DFT results

Formula  Theory  Binding energy per unit area [meV Å⁻²]  Interlayer separation [Å]  Interface dipole Δ [eV]
1L-AlOCl/1L-PtSSe  r²SCAN+rVV10  11.5  3.47  -0.124
MoTe2 on MgAl2S4  r²SCAN+rVV10  14.1  3.73  0.102
1L-InOBr/1L-HfSSe  r²SCAN+rVV10  11.1  3.45  -0.0422
1L-SrFI/1L-PdS2  r²SCAN+rVV10  11.0  3.52  -0.0764
GaS on TeO2  r²SCAN+rVV10  13.8  3.11  -0.00262
WSi2N4 on PtSeTe  r²SCAN+rVV10  16.6  3.56  -0.198
MoSe2 on Mo0.75W0.25Te2  r²SCAN+rVV10  17.3  3.70  0.0869
1L-MoTe2/1L-MoxW1−xS2 (x = 0.75)  r²SCAN+rVV10  17.5  3.64  -0.105
PtSe2 on Bi2Te3  r²SCAN+rVV10  14.8  3.43  0.110
1L-MoSe2/1L-Bi2Te3  r²SCAN+rVV10  15.2  3.57  0.00496
Ca(OH)2 on Mo0.75W0.25S2  r²SCAN+rVV10  13.8  2.37  -0.166
1L-InOBr/1L-PtSeS  r²SCAN+rVV10  11.3  3.37  -0.0455